DFT results

Within r2SCAN, α-Li3Sb is found to have a number of electrons in occupied 5s states per Sb atom of 1.6, a Sb 5s-band center vs. VBM (occupied states) of -8.61 eV, a number of electrons in occupied 5p states per Sb atom of 4.9 and a Sb 5p-band center vs. VBM (occupied states) of -1.68 eV. Within r2SCAN, C2IrZr4 in Cmcm is found to have an enthalpy of formation of -0.87 eV per atom. Within r2SCAN+rVV10, BiSeTe2Y4 in P2/m is found to have an average interband ε₂ between 800 and 2500 nm of 15. ScZrCoRu in P4mm was studied in r2SCAN, where its bulk elastic modulus equals 141 GPa. Ca3La2Rh2 in C2/m was studied in r2SCAN, where its ε″ (interband, 3 eV) equals 11 and its ε″ (interband, 5 eV) equals 5.2. AgMg5Se6 in C2/m was studied in r2SCAN, where its principal EFG component Vzz at the Ag site equals -3.85 ×10²¹ V/m² and its electric field gradient asymmetry η at the silver nucleus equals 0.12. Y3Zn3Ga8 in Immm was studied in r2SCAN, where its N_4d(EF) of Y in states/(eV·Y atom) equals 0.62, its N_3d(EF) of Zn in states/(eV·Zn atom) equals 0.014, its N_4s(EF) of Ga in states/(eV·Ga atom) equals 0.054 and its N_4p(EF) of Ga in states/(eV·Ga atom) equals 0.18. In2WO6 in P212121 was studied in r2SCAN, where its B/G equals 2.85, its speed of longitudinal sound waves equals 5.65 km/s, its transverse wave speed cT equals 2.76 km/s, its average elastic wave velocity vm equals 3.11 km/s, its θ_Debye equals 400 K and its κ_min equals 1.2 W/m-K. C16H21NOTi in P-1 was studied in r2SCAN+rVV10, where its magnitude of the Ti quadrupole coupling constant equals 41.0 MHz, its maximum titanium nuclear quadrupole resonance (NQR) frequency equals 8.70 MHz, its principal EFG component Vzz at the O site equals -16.4 ×10²¹ V/m², its electric field gradient asymmetry η at the oxygen nucleus equals 0.95, its magnitude of the O quadrupole coupling constant equals 10.1 MHz and its maximum oxygen nuclear quadrupole resonance (NQR) frequency equals 2.70 MHz. CaIrO6Sn in P-31c was studied in r2SCAN, where its shear modulus of elasticity equals 50.0 GPa, its Young's modulus of elasticity equals 130 GPa, its Poisson's ratio σ equals 0.30, its density equals 6.21 g/cm3, its bulk modulus of elasticity equals 92.2 GPa and its universal anisotropy index A^U equals 0.80. Within r2SCAN + SOC, LaNpO5 in C2/c is found to have a hole-band spin splitting of 0.00 meV, a coefficient α of the SOC-induced valence-band spin splitting of 0.00 eV Å, an energy separation of the spin-split conduction bands of 0.00 meV and a conduction-band spin-splitting coefficient α of 0.00 eV Å. Hf6MnAu2 in Pmc21 was studied in r2SCAN, where its net spin moment equals 0.00 μ_B/atom. Within r2SCAN+rVV10, BaNiSb2 in Fmm2 is found to have an average Bader volume of Ba of 27.9 Å³, an average Bader volume of Ni of 15.7 Å³ and an average Bader volume of Sb of 34.4 Å³. AlCN2Ti4 in P63/mmc was studied in r2SCAN, where its average Bader volume of Ti equals 8.9 Å³, its average Bader volume of Al equals 21.0 Å³, its average Bader volume of C equals 12.1 Å³ and its average Bader volume of N equals 11.3 Å³. Within r2SCAN shifted to the HSE06 gap, Mg2AsPO7 in Cm is found to have an energy at which direct absorption first reaches 1 per micrometre of 6.48 eV, a theoretical absorption edge offset above Eg of 0.25 eV, an energy at which direct absorption first reaches 10 per micrometre of 7.51 eV, a direct optical absorption coefficient α at λ = 589 nm of 0.00 per μm and an ideal solar cell efficiency η (thickness L = 0.5 μm, direct absorption) of 0.0 %. IrPt2 in I4/mmm was studied in r2SCAN, where its reflectance at 450 nm equals 74 %, its reflectance at 550 nm equals 75 %, its reflectance at 633 nm equals 78 % and its reflectance at 650 nm equals 78 %. Within r2SCAN, CoMn in Cmmm is found to have a slope of ln(magnetic moment) vs. ln(volume) of 0.68 and a bulk modulus of elasticity of 153 GPa. Within r2SCAN, GaO5ScSr2 in Cmc21 is found to have a conduction-band effective mass along a of 0.35 mₑ, an electron effective mass along the b axis of 0.51 mₑ and a c-axis electron effective mass of 0.53 mₑ. Pd15Sn4Te in P4/mmm was studied in r2SCAN, where its plasma frequency ωp equals 2.61 eV, its rms Fermi velocity ⟨v_F²⟩^(1/2) equals 4.26 ×10⁵ m/s, its figure of merit ρ0λ equals 32.4 ×10⁻¹⁶ Ω m², its lowest plasma frequency ωp equals 1.94 eV, its maximum Drude plasma frequency equals 2.89 eV and its resistivity × MFP along the best axis equals 26.8 ×10⁻¹⁶ Ω m². Ir2Se2Y7 in Imm2 was studied in r2SCAN, where its bulk elastic modulus equals 72 GPa. AuCa3Pd3 in Cmcm was studied in r2SCAN, where its electronic density of states N(EF) with SO coupling equals 0.37 per eV per atom. Within r2SCAN, AgMg2Sc3 in P4/mmm is found to have a net spin moment of 0.05 μ_B/atom. Within r2SCAN, Cs2Al2Si3O10 in Fdd2 is found to have a r2SCAN band gap without spin-orbit coupling of 5.56 eV. As2SbTe3Y6 in C2/m was studied in r2SCAN+rVV10, where its elastic modulus c11 equals 155 GPa, its elastic modulus c12 equals 23.6 GPa, its elastic modulus c13 equals 29.8 GPa, its elastic modulus c22 equals 128 GPa, its elastic modulus c23 equals 62.5 GPa and its elastic modulus c33 equals 120 GPa.